formula  symmetry  theory  theoretical band-gap energy [eV]
Co1 Mg4  I4/m  DFT-HSE06  0.00